DFT results

MgCaNH [I4₁md] by DFT (PBEsol) -> calculated smallest direct gap 1.658 eV
SnCoNi₂ [Fm-3m] by DFT (PBEsol) -> net magnetic moment 0.4 μB per atom